Calculated properties

[PBEsol] YNiO3 (space group Pnma), (001) surface, 5.1 Å film: calculated band gap = 0.34 eV
[r2SCAN] Ba8Au5Ag (space group I-4), neutral Ag_{Au} (site 1 of 2), 28 atoms per supercell: mean outward shift of the defect site's first shell of neighbours = 0.035 Å, largest shift of a host atom = 0.049 Å
[r2SCAN] Ba2As (space group Fm-3m), neutral Ba vacancy, 24-atom cell: density of states within about 0.4 eV of the Fermi level = 0.602 states/eV per atom
[SOGGA] Co2Ni3Cu2 (space group I4mm): density of states within about 0.2 eV of the Fermi level = 0.869 states/eV per atom, spin polarisation near the Fermi level = -62.10 %, largest spin moment on one atom = 1.678 μB
[HSE06] Sc2AgGa2 (space group P4/mbm), neutral H interstitial, 30-atom cell, from the pure elements (remark: doubtful: it includes the strain energy of another functional's geometry): defect formation energy = -0.37 eV
[PET-OMAD-S (machine-learned potential)] HfTi3C3N (space group R3m): bulk modulus = 239 GPa
[HSE03] LuPdSn (space group P31m), neutral V_{Pd} (next to 3 Lu and 6 Sn), 27 atoms per supercell: density of states within about 0.4 eV of the Fermi level = 0.357 states/eV per atom
[PBEsol] LaAg8Te6 (space group R-3), (10-11) slab, 12.6-Å-thick slab: density of states within about 0.2 eV of the Fermi level = 0.353 states/eV per atom
[r2SCAN] W2Cr (space group Cmcm), (001) slab, 10.9-Å-thick slab: work function = 4.81 eV
[PBEsol] Zr4AlGe7 (space group C2), neutral Ge vacancy (site 1 of 5), 48-atom cell, from the pure elements (remark: doubtful: it relaxed to a cell whose proportions differ from the given one's by over 8%): defect formation energy = 2.50 eV
[HISS] Sc3CuO (space group Cmcm), (110) slab, 12.5-Å-thick slab (remark: doubtful: it includes the strain energy of another functional's geometry): surface energy = 1.45 J/m²
[r2SCAN] Hf15Te10Br2 (space group Cm), intermediate pair (remark: doubtful): interaction energy of the pair (negative for attraction) = -0.021 eV
[r2SCAN] AuAg (space group Pmma), (001) surface, 10.0 Å film: mean distance to the nearest neighbour = 2.848 Å, distance between the film's outermost nuclei = 8.251 Å, shortest distance between two atoms = 2.842 Å
[vdW-DF3-opt1] Ti2Rh (space group I4/mmm), Ca_{Rh}, 11.1% Ca doping: density of states within about 0.4 eV of the Fermi level = 0.851 states/eV per atom
[LDA] Ga5PAs3Sb (space group Imm2), (010) slab, 4.0-Å-thick slab: electron affinity = 3.87 eV
[HSE06] Ba3CaMg (space group Cmcm), (001) slab, 9.3-Å-thick slab: work function = 2.48 eV
[MACE-MPA-0 (machine-learned potential)] HfTiRu (space group Cmcm): transverse speed of sound in a polycrystal = 2.248 km/s, elastic Debye temperature = 292.9 K
[PBEsol] CeRuAsO (space group P4/nmm), (101) surface, 10.8 Å film: mean distance to the nearest neighbour = 2.336 Å, distance between the film's outermost nuclei = 10.28 Å, shortest distance between two atoms = 2.237 Å
[r2SCAN] A15 Nb3Al (space group Pm-3n), Co substituting for Nb, 1 in 24: substitution energy = 0.37 eV
[rev-vdW-DF2] Pd12InSb3 (space group P4/mmm): density of states within about 0.4 eV of the Fermi level = 0.475 states/eV per atom
[LDA] BaAu3Si (space group R3m), (11-20) slab, 6.8-Å-thick slab (remark: doubtful: the cells may differ in a second way, such as a distortion that only some of them made, so their differences needn't come from the stated change): work function = 3.52 eV
[r2SCAN] Fe6CoPt (space group P4/mmm), Mn_{Fe} (site 3 of 3), 16.7% Mn doping: density of states within about 0.4 eV of the Fermi level = 0.541 states/eV per atom, spin polarisation near the Fermi level = -53.22 %, net spin moment of the cell = 20.33 μB, largest spin moment on one atom = 3.522 μB
[r²SCAN+D4] Sr2CdPAs (space group Cmc2_1), (110) slab, 12.6-Å-thick slab: ionization potential = 2.84 eV
[SevenNet-0 (machine-learned potential)] ZrNi4Cu (space group F-43m), neutral Cu-on-Zr antisite, 24-atom cell, from the pure elements: defect formation energy = 3.00 eV
[r2SCAN] NbSi2 (space group P3112), W substituting for Nb, 1 in 9: density of states within about 0.4 eV of the Fermi level = 0.298 states/eV per atom
[GAM] Sc2CoSi2 (space group C2/m), neutral V_{Sc} (10-fold site), relative to the pure elements, supercell of 30 atoms (remark: doubtful: it includes the strain energy of another functional's geometry): defect formation energy = 4.59 eV
[r2SCAN] La3Pt8Zn (space group Cm), neutral Pt_{La} (next to 1 La, 12 Pt and 3 Zn), 36 atoms per supercell: density of states within about 0.4 eV of the Fermi level = 0.465 states/eV per atom
[PBEsol] In4AlPAs4 (space group I-4m2): shear modulus (Hill average) = 29.83 GPa, Young's modulus (Hill average) = 76.93 GPa, elastic constant C11 = 107.7 GPa, elastic constant C12 = 27.82 GPa, elastic constant C13 = 47.73 GPa
[PBEsol+SOC] HfCo6Zn5 (space group Cmmm), (010) slab, 6.1-Å-thick slab: net moment = 0.29 μB per atom
[PBEsol] USbBi (space group P4/nmm): density of states within about 0.4 eV of the Fermi level = 2.265 states/eV per atom, spin polarisation near the Fermi level = 77.12 %, largest spin moment on one atom = 1.944 μB
[PET-OMat-S (machine-learned potential)] Nb2Ru6B (space group Fm-3m), W_{Nb}, sublattice concentration 1/8: substitution energy = 0.60 eV
[r2SCAN] KMnCl3 (space group P-1), Cr substituting for Mn, 1 in 6: net spin moment of the cell = 1 μB, largest spin moment on one atom = 4.386 μB